Compound; Space group; Functional; avg. distance from Bi to its 12 NNs [angstrom]
Ag9AuBiIn; Amm2; DFT-r2SCAN; 3.052